## BaPdSe2 in Cmcm
r2SCAN+rVV10 results
average net Bader charge per Ba atom: 1.47 e
average net Bader charge per Pd atom: 0.14 e
average net Bader charge per Se atom: -0.80 e

## C$_{7}$H$_{7}$CuINO$_{2}$ in P2$_{1}$/c, #14
r2SCAN+rVV10 results
average net Bader charge per N atom: -1.31 e
average net Bader charge per H atom: 0.16 e
average net Bader charge per Cu atom: 0.47 e
average net Bader charge per C atom: 0.38 e
average net Bader charge per O atom: -1.24 e
average net Bader charge per I atom: -0.45 e

## Ba8CoTi3Si8O32 in P4
r2SCAN+U results
average net Bader charge per Ba atom: 1.67 e
average net Bader charge per Co atom: 1.84 e
average net Bader charge per Ti atom: 2.33 e
average net Bader charge per Si atom: 3.31 e
average net Bader charge per O atom: -1.52 e

## Cs3K2TcO6 in C2/m
r2SCAN results
average net Bader charge per Cs atom: 0.83 e
average net Bader charge per K atom: 0.84 e
average net Bader charge per Tc atom: 2.70 e
average net Bader charge per O atom: -1.14 e

## HfMn$_{3}$P$_{2}$ in C2/m, #12
r2SCAN results
average net Bader charge per Hf atom: 1.67 e
average net Bader charge per Mn atom: 0.37 e
average net Bader charge per P atom: -1.40 e

## Ba2CuPO in P21/m
r2SCAN results
average net Bader charge per Ba atom: 1.38 e
average net Bader charge per Cu atom: 0.11 e
average net Bader charge per P atom: -1.46 e
average net Bader charge per O atom: -1.40 e

## NaLaP$_{2}$O$_{7}$ in Pnma, #62
r2SCAN results
average net Bader charge per Na atom: 0.91 e
average net Bader charge per La atom: 2.34 e
average net Bader charge per P atom: 3.87 e
average net Bader charge per O atom: -1.57 e

## Ag$_{2}$CdSnS$_{4}$ in Pc, #7
r2SCAN+rVV10 results
average net Bader charge per Ag atom: 0.44 e
average net Bader charge per Cd atom: 0.94 e
average net Bader charge per Sn atom: 1.59 e
average net Bader charge per S atom: -0.85 e